Formula  Case  Functional  Remark  Impurity segregation energy with respect to the substitutional position in bulk Ru (negative = attractive) [eV]
Cr impurity at the (10-12) symmetric tilt boundary with [1-210] tilt axis in hexagonal close-packed Ru  one solute per 0.69 nm² of GB, occupying the Ru site that is most compressed  r²SCAN  this method missed its lab check  -0.41